| compound | case | method | quadrupole coupling eQVzz/h of ⁷⁵As [MHz] | field-gradient asymmetry η | net spin on the atom (in its Voronoi cell) [electrons] | net s spin on the atom (in its PAW sphere) [electrons] | net p spin on the atom (in its PAW sphere) [electrons] | net d spin on the atom (in its PAW sphere) [electrons] |
|---|---|---|---|---|---|---|---|---|
| ZB gallium monoarsenide | substitutional B impurity at the Ga site complexed with antisite As on the Ga sublattice, charge +1, spin 1/2, about Cs symmetry, nucleus: As with 4 As at 2.49 to 2.65 Å, part of the defect, 2.65 Å from the atom with the most spin | HSE06 hybrid DFT | -19.3 | 0.10 | 0.059 | 0.099 | -0.028 | 0.002 |